DFT results

Calculations on CaAgCoAs$_2$ (I-4m2) (biaxial ε$_∥$ = -1.5%, (001) plane) with optB88-vdW yield a magnetic moment per atom of 0.00 μ_B/atom.

With DFT-PBE, we obtain for matlockite-type BaFCl (P4/nmm) a minimum optical phonon frequency ω$_{min}$ at the Γ point (imaginary modes negative) of 75.94 cm-1, a ⟨ε$_∞$⟩ of 2.923, an orientationally averaged refractive index in the long-wavelength limit of 1.710 and a Δn (n$_e$ − n$_o$) of -0.012. Experimentally, it has a refractive index of 1.64 (tetragonal, at 589 nm).